Computed values

Crystal  Space group  System  Method  Remark  Result  experiment
Pt3NiSi8  Pm-3m  +2.4% biaxial strain parallel to (110)  SCAN+rVV10  doubtful  n(589 nm) 3.506; absorption index k at 589 nm 1.858  -
RuO2  P42/mnm  -  PBEsol  -  n(589 nm) 0.687; n(193 nm) 2.287  -
CdPbSeTe  P4/nmm  -  MS-B86bl  doubtful  n(589 nm) 5.113  -
Mo3V  Fm-3m  under 7.5 GPa pressure  PBEsol  doubtful: two programs disagree under PBEsol  n(589 nm) 3.602; absorption index k at 589 nm 3.576; absorption index k at 193 nm 2.940  -
Mo5V3  P4/mmm  -  PBEsol  doubtful: two programs disagree under PBEsol  n(589 nm) 3.755; absorption index k at 589 nm 3.548; absorption index k at 193 nm 2.644  -
Ni3W  P6_3/mmc  -  r2SCAN  doubtful: two programs disagree under PBEsol  n(589 nm) 5.195  -
ordered W0.75Mo0.25Mn2  P3m1  -  PBEsol  -  n(589 nm) 3.226; n(193 nm) 1.007  -
Hf3Sn  Pm-3m  -  PBEsol  -  n(589 nm) 2.597; absorption index k at 193 nm 2.742  -
InMn2Rh3  P4/mmm  -  r2SCAN  doubtful  n(589 nm) 2.698  -
InRu2Ti2  P4/mbm  using the Ti2Ni2In cell parameters  r2SCAN  doubtful: two programs disagree under PBEsol  n(589 nm) 3.191; absorption index k at 193 nm 2.591  -
PbSnSeTe  P4/nmm  -1.5% biaxial strain parallel to (001)  rev-vdW-DF2  doubtful  n(589 nm) 4.606; absorption index k at 589 nm 4.456  -
ScHfIn4  F-43m  -  PBEsol  doubtful: two programs disagree under PBEsol  n(589 nm) 3.757  -
MoW4Nb3  P4/mmm  -3% uniaxial deformation along [110]  TPSS  doubtful  n(589 nm) 3.508  -
Al2CrMo3C2  P3m1  strained +6.75% in shear between [1-100] and [11-20]  PBEsol  -  n(589 nm) 3.240; n(193 nm) 2.006; absorption index k at 193 nm 2.844  -
HfS2  P-6m2  -  LDA  doubtful  n(589 nm) 2.437; absorption index k at 589 nm 0.921  HfS2 (P-3m1): refractive index 2.49
SnSc2ZnO6  R3  -  HSE06+BSE  doubtful: differences from other cells or methods may come from unequal k-meshes, smearings or other settings  n(589 nm) 2.115  -